Calculated properties

bilayer of GaSe-type Ga2SSe (Se-Ga-Ga-S from the bottom) on GaSe sliding from AbbA BccB to AbbA CaaC stacking, sites lettered from the bottom, anions in capitals, strained to a common lattice by rev-vdW-DF2 (remark: not checked against measurements) => a-axis lattice constant 3.736 Å, change in the electrostatic potential offset (upper vacuum plateau minus lower) 49.7 mV, switchable 2D polarization (half the absolute change in out-of-plane dipole moment per unit area) 0.220 pC/m
TiAlN2 [I41/amd], antimony interstitial, an ordered alloy by optB86b-vdW on r2SCAN geometries (remark: not checked against measurements; it pushes an atom of N off its site) => heat of solution of Sb from bulk antimony 13.86 eV
bare Rh(111), C atom (in a molecule with no bond to the surface; bonded to 3 H and C; one of 3 alike) of intact adsorbed GaEt3, coverage 1.01 per nm² by r2SCAN ΔSCF on r2SCAN+rVV10 geometries (remark: not checked against measurements; at best metastable, as a reacted form is lower; a charge-transfer final state, so the main line may lie higher) => C 1s CLS (reference: C bonded to 3 H and C in gas-phase Et3Ga, work function φ of the adsorbate-free surface added) -0.77 eV, final-state (screening) part of the C 1s shift (relative to C bonded to 3 H and C in gaseous GaEt3, after adding the adsorbate-free surface's work function) -2.13 eV
hexagonal cadmium selenide, substitutional scandium impurity at the cadmium site by DD-RSH-CAM => shortest Sc–Se bond length, q = +1 2.57 Å, off-centre displacement of the Sc atom at charge +1 0.02 Å
near-interfacial V_O in an amorphous Y2O3/SiO2 bilayer, both layers amorphous, 5.3 Å into the amorphous Y2O3 from interface 1, at a site bonded to 3 Y by HSE06 (remark: one site in one model; this method missed its lab check) => Fermi-contact term A_iso for Y-89, atom of highest spin density, q = +1 -90.4 MHz
hydroxylated anatase TiO2(001) slab with 4.7 terminally bound OH per nm² of surface, surface Ti atom (bonded to 5 O, and to Cl of the adsorbate; 1.6 Å below the adsorbate-free surface's top heavy atom; one of 2 alike) beside intact adsorbed Si(nPr)Cl3, coverage 0.78 per nm² by r2SCAN+rVV10 (remark: the real surface's full reconstruction is left out) => Ti-O bond length (min) 1.77 Å, longest Ti–O bond length 2.14 Å, titanium–chlorine bond distance to the adsorbate 2.50 Å
amorphous oxide with a metal composition of In:Ga:Zn = 1:4:1, O atom (bonded to 2 Ga and 1 Zn; 3.66 Å from the defect) at interstitial H (charge +1; as a hydroxyl; nearest metals Ga at 2.3 Å, Ga at 2.4 Å, Zn at 2.5 Å, Zn at 2.6 Å and Ga at 3.1 Å) by HSE06 on r2SCAN geometries (remark: such values missed their lab check; a learned potential made the glass) => nuclear quadrupole coupling constant C_Q of ¹⁷O 6.29 MHz
Re [P63/mmc], free-standing 1.34 nm thick (0001) film, 6 atomic layers, 300 K, current along [11-20] by PBEsol on rescaled r2SCAN geometries (remark: not checked against measurements) => G_ball/W (ΔEF = -0.2 eV) 25.0 G₀/nm, G_ball/W (ΔEF = -0.1 eV) 22.8 G₀/nm, G_ball/W (ΔEF = +0.1 eV) 18.7 G₀/nm, G_ball/W (ΔEF = +0.2 eV) 16.7 G₀/nm
α-cristobalite SiO2(101) slab with 4.9 single Si–OH groups per square nanometer of surface, reaction O-GaMe2* + AcOH → O-GaMe(OAc)* + CH4 (co-reactant's ligand exchange; following O-H* + GaMe3 → O-GaMe2* + CH4; the grafted Ga is bonded to one O and one OH of the surface), 1.63 nm² cell by r2SCAN+rVV10 => calculated band gap of the thin slab before the reaction step (surface states included) 5.27 eV, calculated HOMO–LUMO gap of the thin slab at the TS (including surface states) 5.66 eV, calculated thin-slab band gap with surface states for the product surface after any gaseous product has desorbed 6.01 eV
HfSiO4-covered Si(001), Si atom (bonded to 1 O at 1.61 Å and 2 Si at 2.27 to 2.29 Å; 0.0 Å from the defect's centre; 1.0 Å into the Si from the interface) at a Si dangling bond (backed by two Si and one O) (charge +1; 1.0 Å into the Si from the interface) in a stack by HSE06 (remark: one small model of the interface) => IAO partial charge on Si in the ground state 0.82 e
V2AlC [P63/mmc], Pt migration by the interstitial mechanism by r2SCAN => magnetic moment of Pt at the transition state 0 Bohr magnetons, saddle-point relaxation volume 19.0 Å3, shortest Pt–Al separation in the transition-state geometry 2.24 Å, shortest Pt–V separation in the transition-state geometry 2.48 Å
F-43m ZnSe containing 3.4×10²⁰ cm⁻³ of As_Se defects (1.56% of Se sites), periodic array of neutral dopants, at the undoped r2SCAN lattice, no spin-orbit coupling by TASK on r2SCAN geometries (remark: not checked against measurements) => calculated host bandgap before doping 2.810 eV
hydroxylated α-Al2O3(0001) with a bridging OH density of 15.3 nm⁻², band of the O-H stretch of OH bonded to two Al (the higher in wavenumber of 2 such; 2 modes per cell) at the reacting site before the step O-H* + Ru(EtCp)2 → O-Ru(EtCp)* + EtCpH, 1.4 nm² cell by PBEsol (remark: not checked against measurements; rough, from few k-points) => integrated IR absorption intensity per cell, summed over both in-plane polarisations 9.3 km/mol
titanium monosilicide [Pnma], substitutional ruthenium impurity at the silicon site by RPBE on r2SCAN geometries (remark: not checked against measurements) => defect formation energy of dissolved Ru, chemical potentials fixed by bulk Ru and bulk Si 1.45 eV
*Hf(NH3)I → *Hf(NH3) + *I on the Hf/N-terminated HfN(100) facet by harmonic transition-state theory on rev-vdW-DF2 (remark: this method missed its lab check on barriers; a lower minimum than the products' lies just after the saddle) => lg(k_rev/s⁻¹) at 300 °C, site-normalised, unit coverages 13.1
Hf0.5Zr0.5O2 in the tetragonal P42/nmc structure with K replacing 6.25% of the cations, charge-balanced by vacancies on 4.69% of the O sites, stress-free, one quasi-random Hf15Zr15K2O61 cell by r2SCAN (remark: not checked against measurements; the tetragonal cell is distorted, and is tetragonal only on average) => ε∞ (mean) 4.71